Calculated properties

compound & system & functional & remark & total spin moment m$_s$ of the cell [μ_B] & largest single-site spin moment (m$_{max}$) [μ_B] \\
\hline
low quartz (silica) & N$_{\mathrm{O}}$ center, 5.56% N & MS2 & - & 1 & 0.571 \\
spherocobaltite (cobalt carbonate) & B$_{\mathrm{C}}$ center, 12.5% B & r2SCAN & not the ground state & 25 & 2.789 \\